DFT results

Q: What does r2SCAN+rVV10 give for the etch step (*O)3SiF + HF(g) + NH3(g) → (*O)2SiF2 + *OH + NH3(g) (HF breaking the Si-O back bond, with NH3 as the proton's relay) on α-cristobalite SiO2(101) slab terminated with F at an areal density of 4.9 nm⁻² (1.63 nm² cell) (remark: this method missed its lab check on barriers; a higher saddle may lie on the way; the saddle covers only a later part of the step; the saddle covers only part of the step)?
A: The ΔE‡_rev (adsorbed products → TS) is 0.49 eV.

Q: What does HSE06-D3(BJ)//r2SCAN+rVV10 give for the etch step (*N)3Si(NH2) + HF(g) + NH3(g) → (*N)2SiF(NH2) + *NH + NH3(g) (HF breaking the Si-N back bond, with NH3 as the proton's relay) on amorphous Si3N4 with NH2 and NH surface densities of 4.3 and 4.3 nm⁻² (at the Si that starts bonded to N at 1.73, N at 1.73, N at 1.79 and N at 1.79 Å, whose 1.79 Å bond breaks, 1.16 nm² cell) (remark: r2SCAN+rVV10 missed its lab check on barriers; a higher saddle may lie on the way; a lower path may exist; its edge-sharing tetrahedra may be unusually reactive; one patch of a glass that a learned potential made; one site of one small amorphous model; other bonds change too; the product has a lower form; the saddle covers only a later part of the step; the saddle covers only part of the step; the surface is metastable, as it has a lower form)?
A: The energy barrier for the reverse reaction, starting from an intermediate is 0.65 eV.